Computed values

vacuum-separated HfO$_2$ (010) slab containing 6 cation planes and constructed from the non-centrosymmetric orthorhombic structure (space group Pca2_1), polar axis c, 2×1 cell, bare, doped with 2 Gd for Hf and 1 O vacancy per 53 Å² cell, dopants in the second cation layer at the face with the higher vacuum level before doping / one-shot HSE06 on r2SCAN+rVV10 orbitals and geometries (remark: the same calculation in r2SCAN+rVV10 missed its lab check; includes the doped film's leaving its phase with the dopants in the middle) / E$_{seg}$ vs. mid-film position (negative = favourable) 0.011 eV per Gd